Ga$_2$ZnIr$_2$Co$_2$Fe (#74) was studied in r2SCAN, where its mass density equals 12.43 g cm⁻³, its average nearest-neighbour interatomic distance equals 2.508 angstrom, its unit-cell edge length a equals 5.863 angstrom, its lattice parameter b equals 11.75 angstrom and its c lattice constant equals 5.916 angstrom. Y3Pd2Mg4 (C2/m) was studied in r2SCAN, where its formation energy equals -0.45 eV per atom. CoZr$_2$Ge$_2$ (#12) (under 15 GPa) was studied in optPBE-vdW, where its D(E) averaged from about 0.2 eV below to about 0.2 eV above E$_F$ equals 0.561 states/eV per atom. Within r2SCAN, Zn$_6$CdSe$_7$ (#160) is found to have a Θ$_D$ (elastic) of 260.4 K. Ta5Au3 (P4/mmm) was studied in MACE-MPA-0 (machine-learned potential), where its average volume per atom equals 17.9 Å³/atom. Within PBEsol, Mo$_2$Ti$_3$HfGe$_4$ (#38) is found to have an average volume per atom of 15.8 Å³/atom. Pd$_9$Fe$_2$Hf (#123) (+2% (110) biaxial strain) was studied in PET-OMat-S (machine-learned potential), where its average volume per atom equals 15.6 Å³/atom. Within PBEsol+DMFT, TiBi₂AlO₆ (R3) is found to have a long-time d-shell moment in the paramagnet (maximum over sites) of 0.816 Bohr magnetons and a largest instantaneous d-shell magnetic moment of 1.347 Bohr magnetons. Within PBEsol, Co$_3$Sc$_6$AsP$_2$ (#5) (under 5 GPa) is found to have an average volume per atom of 15.6 Å³/atom. CoAg7 (I4/mmm) was studied in vdW-DF2, where its D(E) averaged from about 0.4 eV below to about 0.4 eV above E$_F$ equals 0.480 states/eV per atom and its largest single-site spin moment (m$_{max}$) equals 1.604 Bohr magnetons. Pd$_5$Co (#65) was studied in LDA, where its theoretical bandgap energy equals 0.00 eV. Within PBEsol, ZnCo$_2$Mn (#225) is found to have a B$_0$ of 215 GPa. Within PBEsol, IrAg$_2$BaF$_8$ (#10) is found to have a net magnetic moment μ of 0.08 μ_B/atom. Within HSE06, Mg$_5$SSe$_4$ (#71) is found to have an average volume per atom of 19.7 Å³/atom. Within PBEsol, Mn$_4$Ti$_6$ZrHf (#139) (remark: doubtful: the average over energy may be far from the value at the Fermi level itself, and can even change the other way) is found to have a D(E) averaged from about 0.4 eV below to about 0.4 eV above E$_F$ of 1.225 states/eV per atom. C$_2$H$_{14}$F$_4$O$_5$SZr (#2) was studied in optB86b-vdW, where its theoretical bandgap energy equals 4.66 eV. Ni$_2$Sc$_2$Ge$_3$ (#63) was studied in PBEsol, where its formation energy equals -0.76 eV per atom. Ga$_4$N$_3$P (#160) was studied in GFN1-xTB (tight binding), where its average volume per atom equals 15.5 Å³/atom. Within r2SCAN, SnPt$_2$SrGe (#129) is found to have a formation energy of -0.86 eV per atom. Ni$_2$Nb (#227) (+0.8% (001) biaxial strain) was studied in r2SCAN, where its average volume per atom equals 12.8 Å³/atom. Ga$_3$Tl$_3$Se$_4$Te$_2$ (#8) was studied in PET-MAD-S 1.6+D3(BJ) (machine-learned potential), where its average volume per atom equals 29.6 Å³/atom. V$_3$GeN (#63) was studied in PBEsol, where its formation energy equals -0.86 eV per atom. Al$_9$Fe$_2$ (#14) was studied in r2SCAN, where its unit-cell edge length a equals 6.093 angstrom, its lattice parameter b equals 6.306 angstrom, its c lattice constant equals 8.590 angstrom, its mass density equals 3.583 g cm⁻³, its average nearest-neighbour interatomic distance equals 2.410 angstrom and its β (conventional cell) equals 95.24 °. Within WC+SOC, InNiPtMg (#216) (under 8 GPa) is found to have a theoretical bandgap energy of 0.00 eV. Within PBEsol, Al$_2$Ni$_3$Co (#99) is found to have a net magnetic moment μ of 0.10 μ_B/atom. Within PBEsol+DMFT, SnCuMn$_2$S$_4$ (#121) is found to have a long-time d-shell moment in the paramagnet (maximum over sites) of 4.196 Bohr magnetons and a largest instantaneous d-shell magnetic moment of 4.268 Bohr magnetons. Ca2MgCo2 (Immm) (on the lattice of Ca2MgRh2) was studied in PBEsol, where its net magnetic moment μ equals 0.27 μ_B/atom. Within r²SCAN+D3(BJ), VTiZrSe$_6$ (#8) is found to have a formation energy of -1.19 eV per atom. YZnAl4 (F-43m) was studied in AM05, where its theoretical bandgap energy equals 0.00 eV. C$_4$H$_7$BrINTe$_2$ (#9) was studied in r2SCAN, where its orientationally averaged effective hole mass (harmonic average) equals 2.192 m0. V₂CrMo (P4/mmm) was studied in PBEsol, where its C$_{13}$ equals 154.9 GPa, its C$_{33}$ equals 404.7 GPa, its C$_{44}$ equals 49.45 GPa, its VRH Poisson's ratio equals 0.361, its longitudinal sound velocity v$_l$ (polycrystalline) equals 6.489 km s⁻¹ and its transverse acoustic velocity v$_T$ in polycrystalline form equals 3.027 km s⁻¹. Within PBEsol, La$_3$CaTe$_4$ (#65) (constrained to the SrLa$_3$Te$_4$ lattice) is found to have a D(E) averaged from about 0.2 eV below to about 0.2 eV above E$_F$ of 0.593 states/eV per atom.